Simulation summary

HISS run on tin in place of indium plus added hydrogen close to where amorphous Al₂O₃ meets the (001) surface of bixbyite-phase In₂O₃, 3.7 Å from interface 1, on the bixbyite In₂O₃ side (remark: one site in one model; not checked against measurements) finished: binding energy relative to an isolated H atom (positive when bound) with the Fermi level at the valence band maximum of bixbyite In₂O₃ = 5.12 eV, energy cost of removing the bound H as a free atom with EF at mid-gap of bixbyite-phase In₂O₃ = 3.35 eV, H binding energy Eb (free-atom reference, positive if bound, EF at the bixbyite In₂O₃ CBM) = 1.57 eV
rev-vdW-DF2 run on loss of one H from AlH₂(N(CH₃)₃)* to form AlH(N(CH₃)₃)* and H* on iridium (111) finished: TS Al···H distance (bond cleavage) = 2.83 angstrom, imaginary frequency of the transition state (magnitude, rigid slab) = 93 cm^-1, q_Bader(ads) at the TS = 1.71 e, zero-point vibrational energy correction to the forward reaction barrier = -0.06 eV
DFT-PBEsol run on α-cristobalite SiO₂(101) surface with 4.9 single silanol groups per nm², band of the O-H stretch of hydrogen-bonded OH bonded to Si (the higher in wavenumber of 2 such; one mode per cell) at the reacting site after the step O-H* + HfCp(NMe2)3 → O-Hf(C5H5)(NMe2)2* + HNMe2, cell covering 1.6 square nanometres (remark: such values missed their lab check in r2SCAN+rVV10; the product may have lower forms) finished: band position (harmonic approximation) = 3121 cm^-1
DFT (r2SCAN) run on vanadium disilicide (VSi₂) (space group P6₂22), off-center substitutional N at the V site (remark: another form has nearly the same energy) finished: ΔV_rel, 243-site supercell = 4.6 Å^3, separation between the defect atom and its nearest Si neighbour = 1.71 angstrom, Δr(N), displacement of the defect atom from the site centre = 1.32 angstrom, net atomic charge of the N defect atom from Bader analysis = -2.11 e
rev-vdW-DF2//r²SCAN+rVV10 run on initially bare TiN(111), ending in Ti, after replacing 3.2 N per nm² by 3 Cl each, removal of one surface atom as Ti(g), simulation cell with a 0.93 nm² cross-section parallel to the surface (remark: not checked against measurements; an upper bound; r2SCAN+rVV10's magnetism here may be an artefact) finished: energy of removal at the most favourable site found, using surface ligands where any are needed = 7.19 eV
RPBE run on Σ39 (752)[-111] symmetric tilt grain boundary in bcc Ta (remark: not checked against measurements) finished: separation energy = 3.63 J/m2
B2GP-PLYP-D3(BJ)//ωB97X-D3(BJ) run on gas-phase dissociative ionization e⁻ + SiMe(OMe) → Si(OMe) + CH3⁺ + 2 e⁻ (remark: not checked against measurements) finished: thermochemical reaction threshold ΔE(0 K) = 12.84 eV
HSE06 + Boltzmann transport with a constant relaxation time run on NiPdGe (space group P4/nmm), r2SCAN structure (remark: the same calculation in r2SCAN missed its lab check on Hall coefficients for a constant mean free path; the mean Hall coefficient's sign depends on the scattering that is assumed) finished: ordinary RH at 295 K (H ∥ a, low-field limit, negative if electron-like) = -2.04 ×10⁻¹⁰ m³/C, ordinary weak-field Hall coefficient at 295 K with the field along the c axis (negative for electron-like carriers) = -0.261 ×10⁻¹⁰ m³/C, ordinary ⟨RH⟩ (295 K, B → 0, orientation average) = -1.45 ×10⁻¹⁰ m³/C